1. Al$_{2}$Y (space group Fd$\bar{3}$m, no. 227), Al_Y-V_Y pair: DFT-r2SCAN (remark: this method missed its lab check on diffusion in compounds) effective defect formation energy in the stoichiometric compound at 300 °C 3.53 eV
2. PtAl (space group P2$_{1}$3, no. 198), interstitial Pt: DFT-r2SCAN (remark: not checked against measurements) effective defect formation energy in the stoichiometric compound at 300 °C 4.14 eV
3. ZrSi$_{2}$ (space group Cmcm, no. 63), V_Zr-V_Si divacancy: RPBE (remark: the same calculation in r2SCAN missed its lab check on diffusion in compounds) effective defect formation energy in the stoichiometric compound at 300 °C 2.25 eV
4. single Al adatom on the mixed Al/Lu-terminated (111) surface of L1_2-Al$_{3}$Lu, unreconstructed surface: RPBE (remark: not checked against measurements; this ideal face wouldn't be stable in equilibrium) effective formation energy at 300 °C relative to the stoichiometric bulk crystal -0.12 eV
5. Nb vacancy on Al-terminated D022 Al3Nb(110), lowest-energy termination, no surface reconstruction: DFT-r2SCAN (remark: not checked against measurements; may include the magnetism of the slab's underside; uses lower magnetic states in which it wasn't relaxed) effective formation energy at 300 °C relative to the stoichiometric bulk crystal 2.39 eV
6. RuAl (space group Pm$\bar{3}$m, no. 221), Al_Ru-V_Ru pair: DFT-PBEsol (remark: the same calculation in r2SCAN missed its lab check on diffusion in compounds; uses lower magnetic states in which it wasn't relaxed) effective defect formation energy in the stoichiometric compound at 300 °C 2.57 eV
7. Mo5Si3 (space group I4/mcm), interstitial Si: DFT-r2SCAN (remark: not checked against measurements) effective defect formation energy in the stoichiometric compound at 300 °C 4.94 eV
8. vacancy left by removing one Al atom from the Al/Hf-terminated (001) surface of CrB-type HfAl, unreconstructed surface: DFT-PBEsol (remark: not checked against measurements; this ideal face wouldn't be stable in equilibrium) effective formation energy at 300 °C relative to the stoichiometric bulk crystal 0.83 eV
9. OsSi (space group Pm$\bar{3}$m, no. 221), missing Si atom: DFT-PBEsol (remark: the same calculation in r2SCAN missed its lab check on diffusion in compounds) effective defect formation energy in the stoichiometric compound at 300 °C 1.19 eV
10. TiSi (space group Pnma, no. 62), interstitial Si: RPBE (remark: not checked against measurements) effective defect formation energy in the stoichiometric compound at 300 °C 4.02 eV
11. Mo3Al (space group Pm-3n), Al vacancy: DFT-PBEsol (remark: the same calculation in r2SCAN missed its lab check on diffusion in compounds) effective defect formation energy in the stoichiometric compound at 300 °C 3.14 eV
12. NiSi$_{2}$ (space group Fm$\bar{3}$m, no. 225), missing Ni atom: DFT-r2SCAN (remark: this method missed its lab check on diffusion in compounds; which defect holds an off-stoichiometry is unsure) effective defect formation energy in the stoichiometric compound at 300 °C 0.61 eV
13. Sc monovacancy on the mixed Al–Sc termination of L1_2-type Al$_{3}$Sc(211), lowest-energy termination, no surface reconstruction: RPBE (remark: not checked against measurements) effective formation energy at 300 °C relative to the stoichiometric bulk crystal 0.55 eV
14. the Sc adatom on Sc/Si-terminated CrB-type ScSi(010), ideal cut, lowest-energy termination: DFT-PBEsol (remark: not checked against measurements; uses lower magnetic states in which it wasn't relaxed) effective formation energy at 300 °C relative to the stoichiometric bulk crystal 2.86 eV
15. TiSi$_{2}$ (space group Cmcm, no. 63), missing Ti atom: DFT-PBEsol (remark: the same calculation in r2SCAN missed its lab check on diffusion in compounds) effective defect formation energy in the stoichiometric compound at 300 °C 1.05 eV
16. Al vacancy on Al-terminated θ-CuAl2(001), lowest-energy termination, no surface reconstruction: DFT-r2SCAN (remark: not checked against measurements) effective formation energy at 300 °C relative to the stoichiometric bulk crystal 0.72 eV